Simulation summary

- O on Re(0001): r2SCAN (VASP, free layers: 2, k points: 12, layers: 4) O adsorption energy at 1/4 ML -3.72 eV, O adsorption energy from 1/4 to 1/2 ML -3.58 eV, O adsorption energy from 1/2 to 1 ML -3.14 eV